Calculated properties

Ge4Te3Se, two-dimensional (2D) nanosheet; SCAN; valence band maximum below the vacuum level 4.42 eV